Calculated properties

elementary step *RuO(Me-amd) → *RuO + *Me-amd on Ru(0001), Me-amd: N,N'-dimethylacetamidinate
functional: RPBE//rev-vdW-DF2
activation energy from the adsorbed reactant: 0.07 eV

amorphous Al₂O₃ surface with an OH density of 7.2 nm⁻², Si3H8 adsorbed, lateral cell area: 1.11 nm²
functional: r²SCAN+rVV10
remark: includes a surface proton's move; one patch of a glass that a learned potential made; the slab has a lower form
shortest H–H distance between the molecule and the surface: 1.88 Å